{"compound": "tetragonal Ag3InAl2Se6", "space_group": "No. 82", "system": "(1 0 5) face, top layer Ag, then AgSe, from the bulk band edges", "method": "r2SCAN+rVV10", "electron affinity [eV]": 4.61}
{"compound": "huntite-type HoAl3(BO3)4", "system": "(01-12) face, top layer O, then HoBO (out of HoAlB2O2) and O, from the bulk band edges", "method": "DFT (r2SCAN)", "remark": "4f levels left out", "electron affinity [eV]": 1.27}